DFT results

Formula; Case; Method; Remark; E_onset(with defect) − E_onset(without defect) for the same atom's O K-edge absorption [eV]; O K-edge XANES centroid shift (same atom, with defect minus without) [eV]
amorphous Ga-Zn oxide (Ga:Zn = 1:5); "O atom (neighbours Zn at 1.87 Å (which has 3 O), Zn at 1.89 Å (4 O), Zn at 1.89 Å (4 O), Zn at 2.20 Å (5 O); 3.66 Å from the defect) at an O vacancy (charge +2; the missing O was bonded to 4 Zn; nearest metals Zn at 2.3 Å, Zn at 2.4 Å, Zn at 2.6 Å, Zn at 3.3 Å and Zn at 3.4 Å)"; LAK with a full core hole on r2SCAN geometries; "such values missed their lab check; a learned potential made the glass"; -0.39; -0.13
a-InGaZnO (In:Ga:Zn = 4:2:3); "O atom (neighbours Ga at 1.89 Å (which has 4 O), Zn at 1.97 Å (4 O), In at 2.13 Å (5 O), In at 2.21 Å (5 O); 2.91 Å from the defect) at an O vacancy (charge +2; the missing O was bonded to 1 In, 1 Ga and 2 Zn; nearest metals Zn at 2.1 Å, In at 2.5 Å, Ga at 2.6 Å, Zn at 2.7 Å and Zn at 3.5 Å)"; r2SCAN with half a core hole; "such values missed their lab check; a learned potential made the glass; includes a lasting rearrangement of the glass"; 0.90; 0.21
amorphous Ga-Zn oxide (Ga:Zn = 1:2); "O atom (neighbours Zn at 1.81 Å (which has 3 O), Ga at 1.86 Å (4 O), Zn at 1.99 Å (4 O); 2.44 Å from the defect) at an O vacancy (charge +2; the missing O was bonded to 1 Ga and 3 Zn; nearest metals Ga at 2.1 Å, Zn at 2.4 Å, Zn at 2.4 Å, Zn at 2.6 Å and Zn at 3.3 Å)"; r2SCAN with a full core hole; "such values missed their lab check; a learned potential made the glass; includes a lasting rearrangement of the glass"; -0.85; -0.04
amorphous In-Ga-Zn oxide (In:Ga:Zn = 1:3:6); "O atom (neighbours Zn at 1.95 Å (which has 4 O), Zn at 1.97 Å (4 O), In at 2.14 Å (5 O), In at 2.28 Å (4 O); 3.15 Å from the defect) at an O vacancy (charge 0; the missing O was bonded to 3 In and 1 Zn; nearest metals In at 2.0 Å, Zn at 2.4 Å, In at 2.5 Å, In at 2.5 Å and In at 3.0 Å)"; r2SCAN with a full core hole; "such values missed their lab check; a learned potential made the glass; it may ionize in a larger cell"; -0.85; 0.03
amorphous oxide of In and Zn in the atomic ratio 2:1; "O atom (of a hydroxyl; neighbours Zn at 1.99 Å (which has 4 O), In at 2.30 Å (6 O), In at 2.46 Å (6 O); H at 0.983 Å; 0.98 Å from the defect) at interstitial H (charge +1; as a hydroxyl; nearest metals Zn at 2.4 Å, Zn at 2.6 Å, In at 2.7 Å, In at 2.9 Å and In at 2.9 Å)"; r2SCAN with half a core hole; "such values missed their lab check; a learned potential made the glass"; 2.33; 1.41
amorphous In-Zn oxide (In:Zn = 5:1); "O atom (neighbours In at 2.14 Å (which has 6 O), In at 2.16 Å (6 O), In at 2.17 Å (5 O), In at 2.21 Å (5 O); 3.04 Å from the defect) at an O vacancy (charge 0; the missing O was bonded to 3 In; nearest metals In at 2.3 Å, In at 2.3 Å, In at 2.4 Å, In at 2.8 Å and In at 3.2 Å)"; r2SCAN with half a core hole; "such values missed their lab check; a learned potential made the glass"; -0.47; -0.19
amorphous oxide of Ga and Zn in the atomic ratio 1:1; "O atom (of a hydroxyl; neighbours Ga at 1.90 Å (which has 4 O), Zn at 2.14 Å (4 O), Zn at 2.33 Å (4 O); H at 0.989 Å; 0.99 Å from the defect) at interstitial H (charge +1; as a hydroxyl; nearest metals Ga at 2.4 Å, Ga at 2.6 Å, Zn at 2.6 Å, Zn at 2.6 Å and Zn at 2.6 Å)"; r2SCAN with a full core hole; "such values missed their lab check; a learned potential made the glass; includes a lasting rearrangement of the glass"; 1.93; 1.09
amorphous In-Zn oxide (In:Zn = 1:2); "O atom (of a hydroxyl; neighbours Zn at 2.05 Å (which has 4 O), Zn at 2.12 Å (4 O), In at 2.25 Å (6 O); H at 0.971 Å; 0.97 Å from the defect) at interstitial H (charge +1; as a hydroxyl; nearest metals Zn at 2.4 Å, Zn at 2.5 Å, In at 2.7 Å, In at 2.7 Å and Zn at 3.0 Å)"; LAK with a full core hole on r2SCAN geometries; "such values missed their lab check; a learned potential made the glass"; 2.17; 0.84
amorphous In-Ga-Zn oxide (In:Ga:Zn = 5:1:3); "O atom (neighbours Zn at 1.90 Å (which has 4 O), Zn at 2.01 Å (4 O), Zn at 2.03 Å (4 O), In at 2.29 Å (5 O); 3.36 Å from the defect) at an O vacancy (charge +2; the missing O was bonded to 2 In and 2 Zn; nearest metals In at 2.1 Å, Zn at 2.4 Å, In at 2.6 Å, Zn at 2.8 Å and Zn at 2.8 Å)"; r2SCAN with half a core hole; "such values missed their lab check; a learned potential made the glass; includes a lasting rearrangement of the glass"; -0.26; 0.06
InGaZnO₄ in the amorphous phase; "O atom (of a hydroxyl; neighbours Ga at 1.88 Å (which has 4 O), In at 2.23 Å (6 O); H at 0.992 Å; 0.99 Å from the defect) at interstitial H (charge +1; as a hydroxyl; nearest metals Ga at 2.5 Å, Ga at 2.5 Å, In at 2.8 Å, In at 2.8 Å and Ga at 3.2 Å)"; r2SCAN with a full core hole; "such values missed their lab check; a learned potential made the glass; includes a lasting rearrangement of the glass"; 1.91; 1.19
a-InGaZnO (In:Ga:Zn = 1:2:1); "O atom (neighbours Ga at 1.87 Å (which has 4 O), Zn at 2.08 Å (4 O), In at 2.18 Å (6 O), In at 2.40 Å (6 O); 2.6 Å from the defect) at an O vacancy (charge +2; the missing O was bonded to 1 In and 2 Ga; nearest metals In at 2.4 Å, Ga at 2.4 Å, Zn at 2.7 Å, Zn at 2.8 Å and Zn at 3.0 Å)"; r2SCAN with a full core hole; "such values missed their lab check; a learned potential made the glass"; -0.21; -0.30
amorphous oxide of In and Zn in the atomic ratio 1:3; "O atom (neighbours Zn at 1.89 Å (which has 3 O), Zn at 2.07 Å (4 O), In at 2.17 Å (6 O), In at 2.26 Å (5 O); 2.56 Å from the defect) at an O vacancy (charge +2; the missing O was bonded to 1 In and 3 Zn; nearest metals Zn at 2.2 Å, Zn at 2.2 Å, In at 2.6 Å, Zn at 2.6 Å and Zn at 3.5 Å)"; r2SCAN with half a core hole; "such values missed their lab check; a learned potential made the glass"; 0.09; 0.17